{"compound": "amorphous Ga2O3", "system": "O atom (bonded to 3 Ga at 1.83 to 1.89 Å) (the 3rd highest in coupling of 3 such), quenched sample no. 6, free of defects", "method": "LAK on r²SCAN geometries", "remark": "such values missed their lab check; a learned potential made the glass", "quadrupole coupling C_Q of ¹⁷O [MHz]": 5.52}
{"compound": "aqueous [Ge(C2H4O2)(OH)4]²⁻", "system": "octahedral, singlet, ligand bound by 2 alcohol O; ligand, in any protonation state: ethylene glycol", "method": "ωB97M-V/SMD//B3LYP-D4 with no outer waters", "intrinsic atomic orbital charge on Ge [e]": 1.61, "intrinsic atomic orbital charge on the ethylene glycol ligand [e]": -1.21, "mean intrinsic atomic orbital charge per hydroxide ligand [e]": -0.60, "intrinsic atomic orbital charge on the most positive H [e]": 0.372}
{"compound": "MgZnO2:Cl (space group Pmc2₁) with Cl substituting 6.25% of O, [Cl_O] = 2.6×10²¹ cm⁻³", "system": "ordered alloy, periodic array of neutral dopants, site beside 2 Mg and 2 Zn, at the undoped r2SCAN lattice, site symmetry m, no spin-orbit coupling", "method": "DFT-r2SCAN", "remark": "not checked against measurements; another form is close in energy, and other methods may prefer it", "Fermi level above the conduction band edge (undoped host with as many electrons in jellium) [eV]": 1.576}
{"compound": "m-HfO2(-111) chlorinated to 9.2 Cl per nm²", "system": "reaction Hf(acnac)* + 3 Cl* → Hf vacancy + HfCl3(acnac)(g) (acnac = 4-iminopent-2-en-2-olate) at a top Hf atom (originally bonded to 4 O and 3 Cl), A = 1.31 nm² per surface cell", "method": "HSE06-D3(BJ)//r²SCAN+rVV10", "remark": "not checked against measurements; includes the strain of a crowded layer; may include a rearrangement of the surface", "desorption energy of the etch product [eV]": 2.61}
{"compound": "aqueous oxidation of the Si-Si bond of SiF3-SiH2PH2 (a cluster model of phosphorus-doped silicon) by H2O2", "system": "extra explicit H2O: 3, etchant: 1 mol/L, reaction type: multistep oxidation", "method": "ωB97M-V/SMD//B3LYP-D4", "remark": "this method missed its lab check; in ωB97M-V/SMD it lies below a neighboring minimum, so is no barrier from that side", "Gibbs energy of the second transition state relative to the separated reactants (H transfer, 25 °C) [kJ/mol]": 31.3}
{"compound": "α-aluminum oxide", "system": "(C(Al) + F(O)) complex, charge +1, spin 1/2, about C1 symmetry, nucleus: Al with 6 O at 1.76 to 2.17 Å, 3.14 Å from the atom with the most spin", "method": "DFT-HSE06", "remark": "the isotropic part lacks core polarization", "principal ²⁷Al hyperfine value (smallest in size) [MHz]": 11.8, "principal ²⁷Al hyperfine value (middle in size) [MHz]": 12.0, "principal ²⁷Al hyperfine value (largest in size) [MHz]": 16.0}
{"compound": "CoCl2* decomposition to CoCl* + Cl* over Al/Co-terminated CoAl(110) with 17.6 atoms/nm² of predeposited cobalt", "system": "lateral cell area: 0.91 nm²", "method": "harmonic transition-state theory on r²SCAN+rVV10//rev-vdW-DF2", "remark": "the same calculation in rev-vdW-DF2 missed its lab check on clean surfaces' barriers; the energy of spin polarization is rev-vdW-DF2's; an adsorbed state may be short-lived; the barrier may be too high, as the path starts above the reactants' lowest state; the slab's lower magnetic state isn't used; may be off by tenths of an eV, from the treatment of spin", "log10 of the backward rate constant in s⁻¹ (300 °C, per site at unit coverages)": 7.9}
{"compound": "α-cristobalite SiO2(101) surface with 4.9 single silanol groups per nm²", "system": "surface O atom (bonded to Si, and to W of the adsorbate; 0.1 Å above the adsorbate-free surface's top heavy atom) beside the adsorbed product of the step O-WF5* + H2O2 → O-WF4(OOH)* + HF (earlier: WF6 binds at O-H and loses F as HF), at a coverage of 0.61/nm²", "method": "PBEsol ΔSCF on r²SCAN+rVV10 geometries", "remark": "its lab check passed, but had no case like this; the product may have lower forms", "core-level O 1s binding energy (from the vacuum level of the adsorbate-free surface, calibrated to one measured line) [eV]": 538.14, "core-level O 1s binding-energy shift (relative to the substrate's own line) [eV]": 0.20}
{"compound": "tetragonal tungsten disilicide (WSi2)", "space_group": "I4/mmm, No. 139", "system": "Nb(i) defect", "method": "optB86b-vdW on r²SCAN geometries", "remark": "not checked against measurements; may not be converged with the cell's size; it pushes an atom of W off its site", "solution energy (against bulk Nb) [eV]": 7.27}
{"compound": "bare W(110)", "system": "C atom (bonded to 3 H and Ga) of intact adsorbed GaMe3, coverage 0.88 per nm²", "method": "PBEsol ΔSCF on r²SCAN+rVV10 geometries", "remark": "its lab check passed, but had no case like this; at best metastable, as a reacted form is lower", "core-level C 1s binding energy (from the Fermi level, calibrated to one measured line) [eV]": 283.42}
{"compound": "the gas-phase ligand exchange Rh(EtCp)(cod) + AlCl3 → Rh(cod)Cl + Al(EtCp)Cl2", "system": "cod: 1,5-cyclooctadiene", "method": "PBE0-D3(BJ)//ωB97X-D3(BJ)", "remark": "not checked against measurements", "transition-state enthalpy at 298 K (relative to the separated reactants, singlet path, step 1 of 2) [kJ/mol]": -17.3}
{"compound": "cubic boron nitride", "system": "(Si(B) + V(N)) complex, charge +1, spin 1/2, about Cs symmetry, nucleus: Si with 3 N at 1.76 to 1.81 Å, part of the defect, 2.27 Å from the atom with the most spin", "method": "DFT-HSE06", "remark": "the isotropic part lacks core polarization", "isotropic ²⁹Si hyperfine coupling a [MHz]": 72.0, "axial ²⁹Si hyperfine coupling b (A∥ = a + 2b) [MHz]": -21.5}
{"compound": "β-Si3N4(0001) with 6.0 NH2/nm² and 6.0 NH/nm²", "system": "band of the N-H stretch of weakly hydrogen-bonded NH bonded to two Si (one mode per cell) at the reacting site after the step N-H* + MoCl5 → N-MoCl4* + HCl, A_cell = 1.5 nm²", "method": "DFT-PBEsol", "remark": "other bonds also changed, which the equation doesn't show; the product may have lower forms", "mean length of the stretching bonds [Å]": 1.028}
{"compound": "amorphous InGaZnO_x (In/Ga/Zn molar ratio 4/1/1)", "system": "O atom (bonded to 3 In and 1 Zn; 2.96 Å from the defect) at an O vacancy (charge 0; the missing O was bonded to 3 In and 2 Zn; nearest metals In at 1.5 Å, In at 2.3 Å, In at 2.4 Å, Zn at 2.4 Å and Zn at 2.5 Å)", "method": "DFT-r2SCAN", "remark": "not checked against measurements; a learned potential made the glass; with the core hole its sign may differ", "initial-state O 1s binding-energy shift (relative to its element's mean in the defect-free film) [eV]": 0.46, "initial-state O 1s binding-energy shift (relative to the same atom without the defect) [eV]": 0.08}
{"compound": "outward diffusion of O at the Al/Ru-terminated RuAl(110) surface", "system": "the most weakly bound atom of an adsorbed layer of 10.5 O atoms/nm² (8 per cell), with the others left on the surface, from its most stable site 2.15 to 4.3 Å deep to that up to 2.15 Å deep", "method": "BEEF-vdW on rescaled rev-vdW-DF2 geometries", "remark": "not checked against measurements", "overall barrier (without zero-point energy) [eV]": 0.91}
{"compound": "Pca2_1 ZrO2 (001) slab in vacuum (6 cation layers)", "system": "polar axis [001], (1×2) surface cell of 53 Å² with 3 × (F⁻ adsorbed on the P+ surface, F substituted for O on the P− surface)", "method": "HSE06 on r²SCAN+rVV10 geometries", "remark": "not checked against measurements; it may have no barrier to the lower form; only metastable", "vacuum level at the polarization's positive face minus that at its negative face [eV]": -0.27}
{"compound": "amorphous In-Zn oxide (In:Zn = 5:1)", "system": "nearest metal to an H on metal at an O vacancy holding one H (charge +1)", "method": "HSE06 ΔSCF on r²SCAN geometries", "remark": "not checked against measurements; a learned potential made the glass; without the cell's charged background, about 0.2 eV higher per unit of positive charge; some sites include a lasting rearrangement of the glass", "core-level Zn 2p binding-energy shift (relative to its element's mean in the defect-free film, lowest of 7 sites where that is Zn) [eV]": 0.29, "core-level Zn 2p binding-energy shift (relative to its element's mean in the defect-free film, highest of 7 sites where that is Zn) [eV]": 0.51}
{"compound": "bare WC(0001), ending in W", "system": "ordered monolayer of the carboxylic acid C19H38O2 (R-COOH → RCOO* + ½ H2, R = octadecyl)", "method": "rev-vdW-DF2", "remark": "not checked against measurements; a small difference, which magnifies errors; at one density or more, a carboxylate has bent over, and binds through its carbon too", "reaction energy per added molecule (on going from 3.90 to 4.55 per nm², negative if favourable) [eV]": -3.9, "reaction energy per added molecule (on going from 4.55 to 5.47 per nm², negative if favourable) [eV]": -3.7}
{"compound": "O interstitial near where Al2SiO5 meets the (0001) face of GaN", "system": "1.3 Å deep in amorphous Al2SiO5, from the N-face GaN(000-1) interface (no. 2), bonded to 2 Al and 1 Si (charge +2) or to 3 Al (charge -2)", "method": "DFT-HSE06", "remark": "one site in one model; its depth differs with its charge", "net spin moment (charge state -1) [μB]": 1, "length of the O atom's shortest bond, to Al (charge state -1) [Å]": 1.818, "intrinsic atomic orbital (IAO) charge of the O atom (charge state -1) [e]": -0.54, "largest Hirshfeld spin of one atom, on O (charge state -1) [μB]": 0.71}
{"compound": "gaseous GaH2(NH2)", "system": "name: amidodihydridogallium", "method": "binary-encounter-Bethe (BEB) theory on G0W0 levels//ωB97X-D3(BJ)", "remark": "this method missed its lab check", "peak total electron-impact ionization cross section [Å²]": 6.76}
{"compound": "O-covered Ir(100) at a coverage of 6.8 O atoms/nm², starting from the clean surface", "system": "reaction H2O(g) → O(surface) + H2(g), A = 1.18 nm² per surface cell", "method": "rev-vdW-DF2//r²SCAN+rVV10", "remark": "r2SCAN+rVV10 missed its lab check", "mean reaction energy (from zero up to this coverage) [eV]": 0.30}
{"compound": "amorphous Al2O3 film on amorphous InGa3Zn2O8", "system": "O atom (bonded to 1 O at 1.48 Å and 2 In at 2.07 to 2.44 Å; 2.8 Å from the defect's centre; 5.8 Å into the amorphous InGa3Zn2O8 from the other interface) at interstitial O (charge 0; 6.4 Å into the amorphous InGa3Zn2O8 from the interface) in a stack", "method": "PBEsol ΔSCF on HSE06 geometries", "remark": "atoms' shifts narrowly missed their lab check; one small model of the interface; includes a wider rearrangement of the stack; atoms move off their sites; a final state kept from drawing electrons into an empty level", "core-level O 1s binding-energy shift (relative to the same atom without the defect) [eV]": 1.42, "initial-state part of the O 1s shift (relative to the same atom without the defect) [eV]": 1.11, "final-state (screening) part of the O 1s shift (relative to the same atom without the defect) [eV]": 0.31}
{"compound": "amorphous gallium-zinc oxide (2:1 Ga:Zn)", "system": "O atom (bonded to 2 Ga and 1 Zn at 1.84 to 1.95 Å), quenched sample no. 3, free of defects", "method": "r²SCAN with semicore states", "remark": "such values missed their lab check; a learned potential made the glass", "quadrupole coupling C_Q of ¹⁷O [MHz]": 5.15}
{"compound": "a Ge vacancy near the interface of SiO2 on Si0.5Ge0.5(001) strained to Si", "system": "2.1 Å into the Si0.5Ge0.5 from interface 1, at a site bonded to 2 Ge + 2 Si, Fermi level at the VBM of Si0.5Ge0.5, against Ge", "method": "HISS", "remark": "one site in one model; the defect moves or rebonds away from this site; includes a wider rearrangement of the stack; its rebonding leaves an atom further out short of a bond; not checked against measurements", "formation energy (charge 0) [eV]": 2.03}
{"compound": "hexagonal gallium nitride", "system": "(Mn(Ga) + Li(i)) complex, lowest formation energy configuration for each q", "method": "DD-r²SCAN", "remark": "not checked against measurements", "relaxation volume (charge 0) [Å³]": 8.3, "slope of the formation energy with tensile biaxial strain in the (001) plane (charge 0) [meV/%]": -181, "slope of the formation energy with tensile strain under uniaxial stress along [100] (charge 0, minimum over orientations) [meV/%]": -66, "slope of the formation energy with tensile strain under uniaxial stress along [100] (charge 0, maximum over orientations) [meV/%]": -52}
{"compound": "amorphous InGaZnO_x (In/Ga/Zn molar ratio 1/3/6)", "system": "O atom (bonded to 2 Ga and 1 Zn; 3.37 Å from the defect) at an O vacancy (charge 0; the missing O was bonded to 2 Ga and 1 Zn; nearest metals Ga at 1.0 Å, Ga at 2.0 Å, Zn at 2.4 Å, Zn at 3.1 Å and Zn at 3.6 Å)", "method": "DFT-r2SCAN", "remark": "not checked against measurements; a learned potential made the glass; with the core hole its sign may differ", "initial-state O 1s binding-energy shift (relative to its element's mean in the defect-free film) [eV]": -0.39, "initial-state O 1s binding-energy shift (relative to the same atom without the defect) [eV]": -0.22}
{"compound": "amorphous In-Ga-Zn oxide (In:Ga:Zn = 3:2:1)", "system": "O atom (neighbours Ga at 1.88 Å (which has 4 O), Ga at 2.01 Å (5 O), In at 2.13 Å (5 O), In at 2.48 Å (5 O); 3.34 Å from the defect) at an O vacancy holding one H (charge +1; as H on metal; the missing O was bonded to 1 In, 1 Ga and 2 Zn; nearest metals In at 2.0 Å, Zn at 2.1 Å, Zn at 2.3 Å, Ga at 2.5 Å and In at 3.6 Å)", "method": "HSE06 on r²SCAN geometries", "remark": "such values missed their lab check; a learned potential made the glass; includes a lasting rearrangement of the glass", "quadrupole coupling C_Q of ¹⁷O [MHz]": 3.15, "field-gradient asymmetry η": 0.79}
{"compound": "initially clean m-WO3(001) after O → 2 F exchange at 2.8 O sites per nm²", "system": "removal of one surface atom as WO2F2(g), A = 1.08 nm² per surface cell", "method": "HSE06//r²SCAN+rVV10", "remark": "not checked against measurements; an upper bound", "removal energy (at the easiest site found, with any ligands taken from the surface) [eV]": 2.38}
{"compound": "Ag(111) (clean surface)", "system": "ordered monolayer of the thiol C11H22S (R-SH → RS* + ½ H2, R = undec-10-enyl), molecules packed at 5.56 per nm², 2 to a cell", "method": "optB88-vdW on rev-vdW-DF2 geometries", "remark": "not checked against measurements; without the metal adatoms that real thiolates bind", "reaction energy per molecule (from the uncoated surface and the gas, negative if favourable) [eV]": -1.80}
{"compound": "cubic hafnium nitride (HfN)", "space_group": "Fm-3m, No. 225", "system": "freestanding (100) thin film (t = 0.45 nm), 2-layer slab", "method": "PBEsol on rescaled r²SCAN geometries", "remark": "not checked against measurements", "excess energy over the bulk crystal (0 K) [eV/atom]": 0.555, "excess energy per nominal surface area (0 K) [J/m²]": 1.77}
{"compound": "reaction AlI3* → AlI2* + I* on Al-terminated γ-TiAl(110) precovered with 4.4 N(CH3)2 per nm²", "system": "lateral cell area: 1.37 nm²", "method": "harmonic transition-state theory on r²SCAN+rVV10//rev-vdW-DF2", "remark": "the same calculation in rev-vdW-DF2 missed its lab check on clean surfaces' barriers; the surface itself rearranges; the layer rearranges into a higher form than its reference, and a lower one may exist; the saddle has no imaginary mode on a rigid slab; the slab's lower magnetic state isn't used; may be too fast, as any rise to the separated fragments isn't counted", "log10 of the forward rate constant in s⁻¹ (200 °C)": 1.4, "log10 of the forward rate constant in s⁻¹ (300 °C)": 3.3, "log10 of the forward rate constant in s⁻¹ (400 °C)": 4.6}
{"compound": "bulk solid phase of GaF3", "space_group": "R-3c", "system": "etch reaction GaF3(s) + DME(g) → GaF3(DME)(g) (DME = 1,2-dimethoxyethane)", "method": "rev-vdW-DF2//r²SCAN+rVV10", "remark": "only r2SCAN+rVV10 has a lab check's verdict", "overall reaction energy per atom removed [eV]": 0.93}